Calculated properties

Formula	Case	Functional	Remark	Energy change on moving the solute from a substitutional site in bulk RuAl to the most stable segregation site [eV]
ruthenium substituted for aluminum at the coincidence interface of RuAl(110) and oxygen-terminated alpha-quartz SiO2(0001)	one antisite atom per 1.26 nm², 10:6 coincidence of surface cells, 0° rotation, SiO2 strained by 1.1% and -1%	GGA-PBEsol	not checked against measurements; an idealized interface, with no sites tried inside the SiO2; the partner has distorted; the interface was relaxed in a higher electronic state	-0.22